Calculated properties

scheelite lanthanum orthoniobate, uniaxially strained by -3% along [001]; DFT (r2SCAN); static ε_r 17.2 [observed: unstrained LaNbO4 (C2/c): static permittivity 19.3 (ceramic, microwave frequency)]
sphalerite (zinc monosulfide), under uniaxial strain of +2% in the [001] direction, other dimensions fixed; r²SCAN+D4; static ε_r 8.6 [observed: unstrained ZnS (zincblende, F-43m): static permittivity 8.1]
In2S3 (R-3c); DFT (r2SCAN) (remark: doubtful); static ε_r 18.8 [observed: In2S3 (β, I41/amd): static permittivity 13.5 (300 K, n-type)]
monocalcium gallate (Fd-3m); DFT (PBEsol); static ε_r 11.6 [observed: CaGa2O4 (phase not stated): static permittivity 10.6 (ceramic, microwave frequency, sintered at 1275 C)]